Simulation summary

## MnV2O6 [C2/m]
DFT (PBE) results
CBM effective mass: 1.92 m_0

## monoclinic ordered Mg0.5Zn0.5O [Cm, no. 8], uniaxial [010] strain of +1.2%
r2SCAN meta-GGA results
CBM effective mass: 0.30 m_0